Calculated properties

r2SCAN meta-GGA gives an extra W atom in amorphous phosphosilicate with eight Si per P (charge state +1, averaged over the lowest-energy site in each cell) (remark: this method missed its lab check; the glass is a bond-switching model) a distance between W and the closest atom of 1.82 Å.